Calculated properties

[LDA on r2SCAN geometries] cadmium selenide (F4̄3m), four-layer ABAB-stacked (hexagonal) inclusion on (111), both faces together: potential energy offset for electrons across the fault, cation-face side minus anion-face side = 0.077 eV
[HSE06 on r2SCAN geometries] aluminum antimonide (F4̄3m), intrinsic stacking fault (ISF) on (111), under 2% tensile biaxial strain in the plane: potential energy offset for electrons across the fault, cation-face side minus anion-face side = 0.016 eV
[PBEsol on r2SCAN geometries] silicon carbide (F4̄3m), intrinsic stacking fault (ISF) on (111), under 3% tensile strain along the plane's normal, counting the work against that constant stress: potential energy offset for electrons across the fault, cation-face side minus anion-face side = 0.180 eV
[LDA on r2SCAN geometries] aluminum nitride (P6₃mc), I_1 stacking fault on (0001), under 2% compressive biaxial strain in the plane: potential energy offset for electrons across the fault, cation-face side minus anion-face side = -0.224 eV
[PBEsol on r2SCAN geometries] indium(III) nitride (P6₃mc), I_1 stacking fault on (0001), under 2% tensile biaxial strain in the plane: potential energy offset for electrons across the fault, cation-face side minus anion-face side = -0.118 eV
[LDA on r2SCAN geometries] boron nitride (F4̄3m), 3-layer microtwin on (111), both faces together: potential energy offset for electrons across the fault, cation-face side minus anion-face side = 0.072 eV
[PBEsol on r2SCAN geometries] indium(III) arsenide (P6₃mc), cubic stacking inclusion, four layers thick, on (0001), both faces together: potential energy offset for electrons across the fault, cation-face side minus anion-face side = -0.029 eV
[HSE06 on r2SCAN geometries] boron arsenide (F4̄3m), (111) coherent twin boundary, a rotation twin, under 3% compressive strain along the plane's normal, counting the work against that constant stress: potential energy offset for electrons across the fault, cation-face side minus anion-face side = -0.043 eV